Within DFT-HSE06, monoclinic LiCuO$_{2}$ (P2$_{1}$/c) (remark: with a line 83% as strong at 599 cm⁻¹) is found to have a position of the strongest Raman peak (HSE06) of 535 cm^-1.

Within DFT-HSE06, K5Ni2O4F (I4/mmm) is found to have a position of the strongest Raman peak (HSE06) of 166 cm^-1, a Raman scattering efficiency of the strongest peak above 50 cm⁻¹ (HSE06) of 71.7 10⁻⁹ per cm and steradian, a total Raman dS/dΩ (HSE06, non-LO modes with ω > 50 cm⁻¹) of 173.0 10⁻⁹ per cm and steradian, a strongest-peak-to-total Raman area ratio A$_{peak}$/A$_{total}$ (HSE06) of 41 % and a highest Γ-point phonon frequency without LO–TO splitting (HSE06) of 909 cm^-1.

Within DFT-HSE06, orthorhombic gadolinium orthoaluminate (remark: with a line 89% as strong at 240 cm⁻¹) is found to have a position of the strongest Raman peak (HSE06) of 323 cm^-1.

hexagonal strontium difluoride (SrF$_{2}$) (P6$_{3}$/mmc) was studied in HSE06+D3 (remark: with a line 89% as strong at 237 cm⁻¹), where its position of the strongest Raman peak (HSE06) equals 95 cm^-1.

Within HSE06+D3, rhombohedral InSbSeS$_{2}$ (R$\bar{3}$m) is found to have a position of the strongest Raman peak (HSE06) of 293 cm^-1, a Raman scattering efficiency of the strongest peak above 50 cm⁻¹ (HSE06) of 17943.5 10⁻⁹ per cm and steradian, a total Raman dS/dΩ (HSE06, non-LO modes with ω > 50 cm⁻¹) of 60043.0 10⁻⁹ per cm and steradian, a strongest-peak-to-total Raman area ratio A$_{peak}$/A$_{total}$ (HSE06) of 30 % and a highest Γ-point phonon frequency without LO–TO splitting (HSE06) of 293 cm^-1.

rhombohedral MgTiN$_{2}$ (R$\bar{3}$m) was studied in DFT-HSE06 (remark: with a line 81% as strong at 711 cm⁻¹), where its position of the strongest Raman peak (HSE06) equals 492 cm^-1.

orthorhombic Cu$_{3}$PdO$_{4}$ (Cmmm) was studied in DFT-HSE06 (remark: with a line 93% as strong at 683 cm⁻¹), where its position of the strongest Raman peak (HSE06) equals 343 cm^-1.

orthorhombic magnesium dioxide (MgO$_{2}$) (Pnnm) was studied in DFT-HSE06, where its position of the strongest Raman peak (HSE06) equals 998 cm^-1, its Raman scattering efficiency of the strongest peak above 50 cm⁻¹ (HSE06) equals 115.4 10⁻⁹ per cm and steradian, its total Raman dS/dΩ (HSE06, non-LO modes with ω > 50 cm⁻¹) equals 227.8 10⁻⁹ per cm and steradian, its strongest-peak-to-total Raman area ratio A$_{peak}$/A$_{total}$ (HSE06) equals 51 % and its highest Γ-point phonon frequency without LO–TO splitting (HSE06) equals 1000 cm^-1.

trigonal nickel dichloride (NiCl$_{2}$) (P$\bar{3}$m1) was studied in HSE06+D3, where its position of the strongest Raman peak (HSE06) equals 275 cm^-1, its Raman scattering efficiency of the strongest peak above 50 cm⁻¹ (HSE06) equals 168.8 10⁻⁹ per cm and steradian, its total Raman dS/dΩ (HSE06, non-LO modes with ω > 50 cm⁻¹) equals 199.8 10⁻⁹ per cm and steradian, its strongest-peak-to-total Raman area ratio A$_{peak}$/A$_{total}$ (HSE06) equals 84 % and its highest Γ-point phonon frequency without LO–TO splitting (HSE06) equals 286 cm^-1.

monoclinic CaMnNH (P2$_{1}$/m) was studied in DFT-HSE06, where its position of the strongest Raman peak (HSE06) equals 436 cm^-1, its Raman scattering efficiency of the strongest peak above 50 cm⁻¹ (HSE06) equals 4301.5 10⁻⁹ per cm and steradian, its total Raman dS/dΩ (HSE06, non-LO modes with ω > 50 cm⁻¹) equals 5523.3 10⁻⁹ per cm and steradian, its strongest-peak-to-total Raman area ratio A$_{peak}$/A$_{total}$ (HSE06) equals 78 % and its highest Γ-point phonon frequency without LO–TO splitting (HSE06) equals 1187 cm^-1.

Within DFT-HSE06, trigonal CsCu$_{3}$O$_{2}$ (P$\bar{3}$m1) (remark: relaxed again to a volume 8% larger than its try's) is found to have a position of the strongest Raman peak (HSE06) of 479 cm^-1, a Raman scattering efficiency of the strongest peak above 50 cm⁻¹ (HSE06) of 48.9 10⁻⁹ per cm and steradian, a total Raman dS/dΩ (HSE06, non-LO modes with ω > 50 cm⁻¹) of 78.1 10⁻⁹ per cm and steradian, a strongest-peak-to-total Raman area ratio A$_{peak}$/A$_{total}$ (HSE06) of 63 % and a highest Γ-point phonon frequency without LO–TO splitting (HSE06) of 612 cm^-1.